Calculated properties

Calculations on PF3 on P-precovered Rh(111) (5.1 P/nm²) (cell cross-section 1.57 nm^2) with optB88-vdW//rev-vdW-DF2 (remark: the same calculation in rev-vdW-DF2 missed its lab check on clean surfaces; the surface itself rearranges) yield an E_ads (negative if bound) of -1.45 eV. Calculations on trifluoroacetylacetone (enol) adsorbed on Si(100)-(2×1), with one Cl on each dimer atom (coverage 0.85 per nm², intact) with ωB97M-V//r2SCAN+rVV10 (remark: not checked against measurements) yield an adsorption energy E_ads (negative = exothermic) of -0.43 eV. With ωB97M-V//r2SCAN+rVV10, we obtain for SiHCl3 on hydroxylated α-Al2O3(0001) with 15.3 bridging OH per nm² (0.73 intact molecules per nm²) (remark: not checked against measurements) an adsorption energy E_ads (negative = exothermic) of -0.52 eV. Calculations on H2O on OH/H-terminated GaN(10-10), one OH per top Ga and one H per top N (1.01 intact molecules per nm²) with ωB97M-V//r2SCAN+rVV10 (remark: not checked against measurements) yield an adsorption energy E_ads (negative = exothermic) of -0.63 eV. Calculations on atomic F adsorbed on 4H-SiC(000-1), with one H on each top C atom (coverage 1.02 per nm²) with HSE06-D3//r2SCAN+rVV10 (remark: not checked against measurements; a bond of the surface opens) yield an adsorption energy E_ads (negative = exothermic) of -2.56 eV and an energy of adsorption from half an isolated F2 molecule of -1.79 eV. Calculations on Co(acac)2 adsorbed on Co(0001) (acac: acetylacetonate) with r2SCAN+rVV10//rev-vdW-DF2 (remark: the same calculation in rev-vdW-DF2 missed its lab check; its magnetic state may differ from rev-vdW-DF2's; may be bound too weakly, as this method favours another spin) yield an E_ads (negative if bound) of -2.63 eV and an E_f (vs. Co(s), CH4(g), H2O(g), H2(g)) of 9.74 eV. Calculations on SiH2(NMe2)2 adsorbed on a free monolayer of MoS2 (0.72 intact molecules per nm²) with r2SCAN+rVV10 (remark: not checked against measurements) yield an adsorption energy E_ads (negative = exothermic) of -0.46 eV. With RPBE//rev-vdW-DF2, we obtain for AlH2(dmap) adsorbed on Al-terminated θ-CuAl2(001) (dmap: 1-dimethylamino-2-propoxide) (remark: the same calculation in rev-vdW-DF2 missed its lab check) an E_ads (negative if bound) of -1.16 eV and a formation energy relative to Al(s), CH4(g), H2O(g), NH3(g) and H2(g) of 3.93 eV. With rev-vdW-DF2, we obtain for Pt(MeCp)Me3 adsorbed on bare RuAl(110) (1.00 intact molecules per nm²) (remark: the same calculation in r2SCAN+rVV10 missed its lab check; partly dissociated, with a bond stretched by over 18%; at best metastable, as a reacted form is lower in r2SCAN+rVV10) an adsorption energy E_ads (negative = exothermic) of -2.12 eV. Calculations on MoO2Cl2 adsorbed on Mo(110) precovered with 8.0 Cl per nm² (1.12 nm² cell) with RPBE//rev-vdW-DF2 (remark: the same calculation in rev-vdW-DF2 missed its lab check on clean surfaces; the layer rearranges into a higher form than its reference, and a lower one may exist) yield an E_ads (negative if bound) of 1.26 eV. With RPBE//rev-vdW-DF2, we obtain for CH3F adsorbed on Si-terminated IrSi(011) (axes b < a < c) (remark: the same calculation in rev-vdW-DF2 missed its lab check) an E_ads (negative if bound) of 0.09 eV and an energy of formation from CH4(g), HF(g) and H2(g) of 1.30 eV. With r2SCAN+rVV10, we obtain for AlMe2Cl adsorbed on TiN(111), with a full layer of F in the places of the next N (1.08 intact molecules per nm²) (remark: not checked against measurements; an idealized termination; counts from the monomer, though the vapour can be largely dimers) an adsorption energy E_ads (negative = exothermic) of -0.58 eV.